According to DFT (r2SCAN), Sc₃GaAlSb₅ (scandium gallium aluminum antimonide) in #44 has a volumetric mass density of 4.196 g/cm^3, an average distance from each atom to its closest neighbor of 2.756 Å, a cell parameter a of 4.465 Å, a b-axis lattice constant of 4.466 Å, a length of lattice vector c of 33.35 Å and an average Sc-site bond length (4 nearest neighbors) of 2.847 Å.

According to DFT (LDA), rocksalt TiC (remark: without LO-TO splitting) has an ω_max(Γ) of 551 1/cm.

According to rev-vdW-DF2, S3 Sb3 Sc1 Te3 in #6 has an enthalpy of formation of -0.57 eV per atom.

At the DFT (LDA) level, intermetallic Ti₂CuAl in #47 (P = 12 GPa) shows a D(E) averaged from about 0.2 eV below to about 0.2 eV above EF of 0.819 states/eV per atom.

At the PBEsol+SOC level, intermetallic LaCo in #194 (-0.5% isotropic strain within the (0001) plane) (remark: doubtful) shows a net magnetic moment μ of 0.26 Bohr magnetons per atom.

At the DFT-PBEsol level, Pd2Sn3 in P63/mmc shows a D(E) averaged from about 0.2 eV below to about 0.2 eV above EF of 0.331 states/eV per atom, a modulus of rigidity (Hill average) of 32.93 GPa, a Hill Young's modulus EH of 89.27 GPa, an elastic stiffness c11 of 139.2 GPa, an elastic stiffness c12 of 94.14 GPa and an elastic stiffness c13 of 71.60 GPa.

According to MACE-MPA-0 (machine-learned potential), intermetallic MnNi₂Al₅ in #139 (remark: without LO-TO splitting) has an ω_max(Γ) of 348 1/cm.

At the LAK level, Na₂LiAg₃C₆ (sodium lithium silver carbide) in #155 shows an electron band mass of 0.42 m_e.